Calculated properties

1. GaAl2PAs2 (space group I-4m2, #119), uniaxial strain ε = -1% along [001]: vdW-DF3-opt1 mean atomic volume 22.0 Å³/atom
2. Fe2CoSn3 (space group Cmmm, #65): DFT-HSE06 mean atomic volume 19.1 Å³/atom
3. Au2Sc2SeS3 (space group Cm): DFT-HSE06 mean atomic volume 26.2 Å³/atom
4. CdTl4P4S (space group R3m, #160), pressure: 0.5 GPa: SevenNet-l3i5 (machine-learned potential) mean atomic volume 28.0 Å³/atom
5. Gd3ScC (space group Pm-3m, #221): DFT-r2SCAN mean atomic volume 26.1 Å³/atom
6. ZnIn4As4S (space group R3m, #160): HSE12s mean atomic volume 26.9 Å³/atom
7. Sc3PdGa3Ge2 (space group P-62m, #189): DFT-PBEsol mean atomic volume 17.0 Å³/atom
8. Bi2STeCl2 (space group P3m1, #156), uniaxial strain ε = -1% along [0001]: r2SCAN+D3(BJ) mean atomic volume 30.4 Å³/atom